DFT results

Formula; Space group; Method; ion-clamped dielectric constant from the HSE06 hybrid functional
CaLaAlO4; I4mm, #107; HSE06, on the structure from r2SCAN; 3.77
PbMg(CO3)2; R-3, #148; HSE06, on the structure from r2SCAN; 3.16